{"compound": "α-cristobalite SiO2 (101) with silanol number αOH = 4.9 nm⁻² (single silanols)", "system": "C atom (in C4H10AlO4; bonded to 3 H and C; one of 2 alike) of the adsorbed product of the step O-AlMe(OiPr)* + O3 → O-AlMe(OCMe2-OOOH)* (earlier: AlMe2(OiPr) monomer binds at O-H and loses Me as CH4), at a coverage of 0.61/nm²", "method": "r2SCAN+rVV10", "remark": "the product may have lower forms", "bond length C-H [Å]": 1.09, "bond length C-C [Å]": 1.52, "height above the adsorbate-free surface's top heavy atom [Å]": 3.6}
{"compound": "gas-phase reaction Ru(CO)4(NMe3) → Ru(CO)4 + NMe3", "method": "a collision-limit estimate on PBE0-D3(BJ)", "remark": "not checked against measurements", "log10 of an upper bound on the high-pressure rate constant in s⁻¹ (200 °C)": 8.4, "log10 of an upper bound on the high-pressure rate constant in s⁻¹ (300 °C)": 10.4, "log10 of an upper bound on the high-pressure rate constant in s⁻¹ (400 °C)": 11.7}
{"compound": "amorphous In-Ga-Zn oxide (In:Ga:Zn = 2:2:1)", "system": "O atom (neighbours Ga at 1.88 Å (which has 4 O), In at 2.08 Å (4 O), In at 2.15 Å (6 O), In at 2.40 Å (6 O)), defect-free, quenched sample 3, 1 eV broadening, energy scale calibrated to ZnO's measured peak", "method": "r2SCAN with a full core hole", "remark": "not checked against measurements; a learned potential made the glass", "peak cross-section of the O K-edge absorption (1st of 3 peaks) [Mb]": 0.92, "peak cross-section of the O K-edge absorption (2nd of 3 peaks) [Mb]": 1.19, "peak cross-section of the O K-edge absorption (3rd of 3 peaks) [Mb]": 0.55}
{"compound": "thermal NiAl ALD on the Al/Ni-terminated (110) face of NiAl with (η⁵-C5H5)Ni(NO) in the first half-cycle and AlH(CH3)2 in the second", "system": "doses: 10 Pa for 2 s then 100 Pa for 10 s, with 5 s purges", "method": "a mean-field microkinetic model on r2SCAN+rVV10//rev-vdW-DF2 (worse than guessing on published processes)", "remark": "this model missed its lab check; the model has no sink for the precursor's carbon, so any that stays limits growth; saturation is unsure, as dense layers rebuild the surface; the cycles deposit an excess of the co-reactant's metal, with solid C favoured; the co-reactant alone keeps depositing its own metal", "net Al growth per cycle (400 °C) [atoms/nm²]": 36, "net Ni growth per cycle (400 °C) [atoms/nm²]": 0.00}
{"compound": "H3PO4 attack on a Si(OH)3-OSi(OH)3 cluster representing SiO2 with Si–O bond rupture in aqueous medium", "system": "associative pathway, 3 additional explicit waters, etchant concentration 1 mol/L", "method": "ωB97M-V/SMD//B3LYP-D4", "remark": "this method missed its lab check", "Gibbs energy of the reactant complex relative to the separated reactants (25 °C) [kJ/mol]": 15.5, "Gibbs energy of the first intermediate relative to the separated reactants (adduct, 25 °C) [kJ/mol]": 61.3, "Gibbs energy of the second intermediate relative to the separated reactants (adduct, 25 °C) [kJ/mol]": 74.7, "Gibbs energy of the product complex relative to the separated reactants (25 °C) [kJ/mol]": 19.8}
{"compound": "gas-phase DI channel e⁻ + RhHCl2 → 2e⁻ + RhCl2⁺ + H", "method": "r2SCAN-D4//ωB97X-D3(BJ)", "remark": "not checked against measurements; a ground state's spin is unsure", "thermochemical threshold energy at 0 K [eV]": 12.24}
{"compound": "•Si≡O_3 centre near the Si(001)/SiO2 interface (model 2)", "system": "2.6 Å into the amorphous SiO2 from interface 1, total charge 0, reaction: Si-H + HF → Si-F + H2", "method": "r2SCAN + transition-state theory with a kT/h prefactor", "remark": "one path at one site in one model; not checked against measurements", "log10 of the zero-point-corrected forward rate per second (at 125 °C)": -4.7, "log10 of the zero-point-corrected forward rate per second (at 400 °C)": 2.7, "log10 of the zero-point-corrected reverse rate per second (at 125 °C)": -23.0, "log10 of the zero-point-corrected reverse rate per second (at 400 °C)": -8.1}
{"compound": "amorphous In-Ga-Zn-O (In:Ga:Zn = 1:2:1)", "system": "O atom (bonded to 1 In, 1 Ga and 1 Zn; 3.96 Å from the defect) at an O vacancy (charge 0; the missing O was bonded to 3 Ga; nearest metals Ga at 1.6 Å, Ga at 1.6 Å, Ga at 2.4 Å, Ga at 3.2 Å and Zn at 3.4 Å)", "method": "HSE06 on r2SCAN geometries", "remark": "such values missed their lab check; a learned potential made the glass", "quadrupole coupling C_Q of ¹⁷O [MHz]": 5.90}